DFT results

At the HSE06 hybrid DFT level, the (11-20) surface of VPdS2 (P-6m2) (7.7 Å film) (remark: doubtful: it includes the strain energy of another functional's geometry) shows a surface energy of 1.1 J m⁻². At the Stillinger-Weber (force field) level, Hg2Zn3S5 (Cm) shows a cell volume per atom of 22 Å3/atom. At the AM05 level, NbCa6O8 (I4/mmm, tetragonal) shows a density of states N(E) averaged over approximately E_F ± 0.4 eV of 0.393 states/eV per atom. According to WC, Sn substituting for Pt in antiperovskite PtCr3N (doped with 25% tin) (remark: not the ground state; doubtful) has a density of states N(E) averaged over approximately E_F ± 0.4 eV of 1.031 states/eV per atom. At the SOGGA level, V15Rh (Pm-3m) shows a density of states N(E) averaged over approximately E_F ± 0.4 eV of 1.435 states/eV per atom. According to DFT (PBEsol), Cu8NiCoPt4 (P2/m, monoclinic) has a cell volume per atom of 13 Å3/atom. According to MS0, Fe substituting for Mn in Mn2RaO3 (C2/m, monoclinic) (1 out of 12) has a total spin magnetic moment of the cell of 1 μB and a maximum spin magnetic moment on a single atom of 4.385 μB. According to HSE06 hybrid DFT, the (11-20) face of Zn2HgCd2Se5 (R3m, rhombohedral) (6.3 Å thick film) has an EA of 3.9 eV. At the HSE06 hybrid DFT level, NbLa6O12 (R-3, rhombohedral) shows a computed energy band gap of 0.0 eV. According to r²SCAN+SOC, Si substituting for As (site 1 of 2) in Ca8As5P (I-4, tetragonal) (1 out of 10) has a density of states N(E) averaged over approximately E_F ± 0.4 eV of 0.480 states/eV per atom. According to DFT-LDA, S substituting for P in RuAsP (P2/m, monoclinic) (doped with 12.5% sulfur) has a computed energy gap between occupied and unoccupied states of 0.000 eV. According to r2SCAN meta-GGA, the (110) face of TiHfSi4 (F222, orthorhombic) (4.2 Å thick film) has a density of states N(E) averaged over approximately E_F ± 0.2 eV of 0.362 states/eV per atom. At the DFT (PBEsol) level, a neutral missing vanadium atom in AuV (P4/nmm, tetragonal) (32-atom supercell, V-rich conditions) shows an energy of formation of 1.5 eV. At the TM level, N substituting for O (5-fold site) in Na2BaMgP2O8 (P-3) (1 in 24) shows a total spin magnetic moment of the cell of 1 μB and a maximum spin magnetic moment on a single atom of 0.521 μB. According to HSE06 hybrid DFT, the (100) face of Sn4CdSe5 (I4/m, tetragonal) (14.0 Å thick film) (remark: doubtful: the cells may differ in a second way, such as a distortion that only some of them made, so their differences needn't come from the stated change) has a computed energy band gap of 0.7 eV. According to DFT (PBEsol), a neutral Zn self-interstitial in Sn3ZnPt4Ca2 (P-4m2, tetragonal) (30-atom cell, chemical potentials of the pure elements) has an energy of formation of 1.0 eV.